DFT results

Crystal  Case  Functional  Remark  Result
bare bixbyite In2O3(111)  Si atom (in C3H9Si; bonded to 3 C, and to O of the surface) of reacted SiMe3Cl (split into C3H9Si (on O) and Cl (on In)), coverage 0.56 per nm²  r²SCAN+rVV10  other products may be lower  Si–C bond length 1.86 angstrom; Si–O(surf) bond length 1.70 angstrom; height h above the top non-H atom of the adsorbate-free slab 1.9 angstrom
monoclinic HfO₂(001) after amination, with bridge-bonded NH₂ at 3.8 nm⁻² and bridge-bonded OH at 3.8 nm⁻²  Si atom (in C3H9Si; bonded to 3 C, and to N of the surface) of reacted SiMe3Cl (split into C3H9Si (on N) and Cl (on Hf)), coverage 0.95 per nm²  r²SCAN+rVV10  the surface is metastable, as it has a lower form; other products may be lower  Si–C bond length 1.86 angstrom; Si–N(surf) bond length 1.80 angstrom; height h above the top non-H atom of the adsorbate-free slab 2.1 angstrom
fully H-covered 4H-SiC(0001) (one adatom on each surface Si site)  surface Si atom (bonded to 3 C, and to Si of the adsorbate; 0.1 Å above the adsorbate-free surface's top heavy atom) beside the adsorbed product of the step Si-H* + SiMe3(NMe2) → Si-SiMe3* + HNMe2, coverage 1.02 per nm²  r²SCAN+rVV10  the product may have lower forms  Si–C bond length 1.91 angstrom; bond distance r(Si–Si) to the adsorbate 2.49 angstrom
hydroxyl-terminated alpha-Al₂O₃(11̄02) with 4.1 terminal and 4.1 bridging OH groups per square nanometer  Si atom (in C3H9Si; bonded to 3 C, and to O of the surface) of the adsorbed product of the step O-H* + SiMe3(NMe2) → O-SiMe3* + HNMe2, coverage 0.82 per nm²  r²SCAN+rVV10  the product may have lower forms  Si–C bond length 1.87 angstrom; Si–O(surf) bond length 1.63 angstrom; height h above the top non-H atom of the adsorbate-free slab 1.5 angstrom
gaseous bis(trimethylsilyl)selenium (Se(SiMe3)2)  Si atom (bonded to 3 C and Se; one of 2 alike), isolated molecule  r²SCAN+rVV10  -  Si–C bond length 1.87 angstrom; Si–Se bond length 2.29 angstrom